Simulation summary

## CuNa2As in Cmcm, #63
HSE06 results
ion-clamped dielectric constant: 8.06
index of refraction: 2.84
birefringence δ: 0.680
below-bandgap Fresnel reflectance: 0.229
electronic polarizability: 13.9 Å³ per formula unit

## Ca2MgTeO6 in C2/m
HSE06 results
ion-clamped dielectric constant: 3.32
index of refraction: 1.82
birefringence δ: 0.019
below-bandgap Fresnel reflectance: 0.085
electronic polarizability: 12.2 Å³ per formula unit

## Sr2BaO3 in P-3m1, #164
r2SCAN results
ion-clamped dielectric constant: 3.68
ionic dielectric constant ε_ion: 20.7
index of refraction: 1.92
birefringence δ: 0.002
below-bandgap Fresnel reflectance: 0.099
electronic polarizability: 12.5 Å³ per formula unit

## HgMgS2 in R3m, #160
HSE06 results
ion-clamped dielectric constant: 5.37
index of refraction: 2.32
birefringence δ: 0.071
below-bandgap Fresnel reflectance: 0.158
electronic polarizability: 13.8 Å³ per formula unit

## YNbIr2Sb2 in Pmn21
HSE06 results
ion-clamped dielectric constant: 15.0
index of refraction: 3.87
birefringence δ: 0.042
below-bandgap Fresnel reflectance: 0.347
electronic polarizability: 25.4 Å³ per formula unit

## Ba2LaCu2NbO8 in I4/mcm
r²SCAN and HSE06 results
remark: has imaginary modes
ion-clamped dielectric constant: 4.94
index of refraction: 2.22
birefringence δ: 0.165
below-bandgap Fresnel reflectance: 0.144
electronic polarizability: 25.7 Å³ per formula unit
maximum polar-mode LO frequency ωLO: 709 1/cm

## PtS2 in Fd-3m, #227
HSE06 results
ion-clamped dielectric constant: 9.75
index of refraction: 3.12
birefringence δ: 0.000
below-bandgap Fresnel reflectance: 0.265
electronic polarizability: 11.1 Å³ per formula unit

## rock-salt RbI in Fm-3m, #225
HSE06 results
ion-clamped dielectric constant: 2.68
index of refraction: 1.64
birefringence δ: 0.000
below-bandgap Fresnel reflectance: 0.058
electronic polarizability: 8.34 Å³ per formula unit
measured: electronic permittivity 2.63 (rock-salt, square of optical refractive index), refractive index 1.605 (long-wavelength limit, n infinity)

## SrSe3 in P-42_1m, #113
HSE06 results
ion-clamped dielectric constant: 7.48
index of refraction: 2.73
birefringence δ: 0.047
below-bandgap Fresnel reflectance: 0.216
electronic polarizability: 16.7 Å³ per formula unit

## Al3InTe4 in P6_3mc, #186
r²SCAN and r²SCAN+rVV10 results
ion-clamped dielectric constant: 7.39
ionic dielectric constant ε_ion: 1.61
index of refraction: 2.72
birefringence δ: 0.320
below-bandgap Fresnel reflectance: 0.214
electronic polarizability: 42.0 Å³ per formula unit

## AlScZnS4 in Imma, #74
r2SCAN results
ion-clamped dielectric constant: 6.39
ionic dielectric constant ε_ion: 6.82
index of refraction: 2.53
birefringence δ: 0.052
below-bandgap Fresnel reflectance: 0.187
electronic polarizability: 20.8 Å³ per formula unit

## CaSb2S4 in C2
r²SCAN and r²SCAN+rVV10 results
ion-clamped dielectric constant: 7.21
ionic dielectric constant ε_ion: 23.9
index of refraction: 2.68
birefringence δ: 0.426
below-bandgap Fresnel reflectance: 0.209
electronic polarizability: 28.5 Å³ per formula unit